DFT results

| Crystal | Symmetry | Functional | Result |
|---|---|---|---|
| RbLiMg2Cl6 | C2/c | r²SCAN+rVV10 | energy above hull 110 meV/atom; cohesive energy 3.53 eV/atom; density 2.08 g/cm³ |
| La4CoPd | C2/c | r2SCAN | formation energy -0.25 eV per atom |
| Sc3PdN | Pm-3m | r2SCAN | field gradient Vzz (Sc) -7.45 ×10²¹ V/m²; field gradient's asymmetry (Sc) 0.00; quadrupole coupling size (Sc) 39.6 MHz; highest NQR line (Sc) 8.49 MHz; field gradient Vzz (Pd) 0.00 ×10²¹ V/m²; field gradient Vzz (N) 0.00 ×10²¹ V/m² |
| HfCo5Al4 | P4/mmm | r2SCAN | largest spin moment within a sphere 1.07 μB |
| Rb2LiRhH6 | P-3m1 | r²SCAN + spin-orbit coupling | r2SCAN gap with the coupling 3.52 eV |
| NaBiMn2Cl8 | P2/m | HSE06 | calculated band gap 3.94 eV |
| Zn12InAl6 | R-3m | r2SCAN | states at the Fermi level per eV per atom of its element (Zn 3d) 0.011; states at the Fermi level per eV per atom of its element (In 5s) 0.076; states at the Fermi level per eV per atom of its element (In 5p) 0.75; states at the Fermi level per eV per atom of its element (Al 3p) 0.36 |
| C8H6N4 | P-1 | r²SCAN+rVV10 | distance to the next valence band 0.01 eV |
| Na2BaU2S7 | I4/mmm | r²SCAN+rVV10 | net magnetic moment 0.00 μB per atom |
| Na2HgTe2 | Ibam | r²SCAN+rVV10 | electron mass (along c) 0.30 m_e; electron mass (along b) 0.36 m_e; electron mass (along a) 0.36 m_e |
| AcHgH2F8 | P-1 | r2SCAN | electrons per atom (filled shells, H 1s) 0.3; band centre from the valence band top (filled shells, H 1s) -6.61 eV; electrons per atom (filled shells, F 2p) 5.6; band centre from the valence band top (filled shells, F 2p) -2.29 eV |
| Na3BiPu2S6 | C2/m | r²SCAN shifted to the HSE06 gap | refractive index at long wavelengths 2.28; electronic permittivity 5.20; refractive index at 589 nm 2.38; birefringence at long wavelengths 0.193; birefringence at 589 nm 0.241; Abbe number 16 |
| Mg2SnSiAs4 | I-4 | r²SCAN+rVV10 shifted to the HSE06 gap | refractive index at 589 nm (across c) 3.58; refractive index at 589 nm (along c) 3.69 |
| LaCo4 | I4/mmm | r2SCAN | field gradient Vzz (La) -3.68 ×10²¹ V/m²; field gradient's asymmetry (La) 0.00; quadrupole coupling size (La) 18.3 MHz; highest NQR line (La) 3.92 MHz |
| La2InGe2 | Pbam | r2SCAN | resistivity times mean free path along worst axis 88.6 ×10⁻¹⁶ Ω m² |
| RbLiZnS2 | I-4m2 | r2SCAN | formation energy -1.32 eV per atom |
| HfCuGe | P63/mmc | r2SCAN | unscreened plasma energy of free electrons 4.28 eV; least unscreened plasma energy over polarisations 3.58 eV; lowest plasmon 17.29 eV; sunlight absorbed by an opaque piece 47 %; daylight through a 10 nm film 24 %; width of hyperbolic range 0.00 eV |
| KTlAgCl3 | P2_1/m | r²SCAN+rVV10 | volume 29.7 Å³ per atom |
| CoPaO4 | P4/nbm | r2SCAN | Neel temperature 183 K; mean field temperature 287 K; Curie Weiss temperature -334 K; magnon bandwidth 39 meV; fastest magnon speed 16 km/s; slowest magnon speed 8.8 km/s |
| PbGd2I2 | P-3m1 | r²SCAN+rVV10 | hole mass (in the ab plane) 0.64 m_e; hole mass (along c) 13 m_e |
| Mg7Ga3 | C2/m | r2SCAN | electrons per atom (filled shells, Ga 4s) 1.7; band centre from the Fermi level (filled shells, Ga 4s) -6.23 eV; electrons per atom (filled shells, Ga 4p) 3.5; band centre from the Fermi level (filled shells, Ga 4p) -2.54 eV |
| Na5SiAs3 | P2_1/c | r2SCAN | bulk modulus 30 GPa |
| AcPa9O20 | P-1 | r2SCAN | states at the Fermi level 0.18 per eV per atom |
| Cs3PdPb4 | Pmmn | r2SCAN | plasma frequency 2.02 eV; rms Fermi velocity 4.74 ×10⁵ m/s; resistivity times mean free path 65.4 ×10⁻¹⁶ Ω m²; lowest plasma frequency 0.16 eV; highest plasma frequency 3.44 eV; resistivity times mean free path along best axis 23.3 ×10⁻¹⁶ Ω m² |
| CaCu8Zn4 | I4/mmm | r2SCAN | absorption of a small sphere in water (400 to 700 nm) 19 μm²/μm³; absorption of a small sphere in water (700 to 1350 nm) 2.4 μm²/μm³ |
| RhGaGe2 | Cmcm | r2SCAN | plasma frequency 3.64 eV; rms Fermi velocity 6.50 ×10⁵ m/s; resistivity times mean free path 26.4 ×10⁻¹⁶ Ω m²; lowest plasma frequency 2.49 eV; highest plasma frequency 4.36 eV; resistivity times mean free path along best axis 21.1 ×10⁻¹⁶ Ω m² |
| Cs3Ag2PuCl8 | C2/m | r²SCAN+U | mean Bader basin volume (Cs) 41.5 Å³; mean Bader basin volume (Ag) 26.0 Å³; mean Bader basin volume (Pu) 20.0 Å³; mean Bader basin volume (Cl) 35.9 Å³ |
| PdInGa | Pnma | r2SCAN | elastic constant (C44) 63.1 GPa; elastic constant (C55) 22.5 GPa; elastic constant (C66) 27.8 GPa |
| BaH2P2O6·2H2O | C222_1 | HSE06 | calculated least direct gap 7.38 eV; calculated band gap with spin-orbit coupling 7.03 eV |
| Ca2Cr2N3 | C2/m | r2SCAN | elastic constant (C11) 222 GPa; elastic constant (C12) 65.5 GPa; elastic constant (C13) 69.1 GPa; elastic constant (C22) 189 GPa; elastic constant (C23) 66.7 GPa; elastic constant (C33) 229 GPa |
| Li2V(CO3)(PO4) | P2_1 | r²SCAN+U | effective density of valence states at 300 K 5.6e+20 per cm³; distance to the next valence band of its spin 0.08 eV; distance to the valence top of the other spin 1.69 eV |
| CsPu2F7 | Cmmm | r²SCAN+U | electrons per atom (filled shells, F 2p) 5.5; band centre from the valence band top (filled shells, F 2p) -5.19 eV |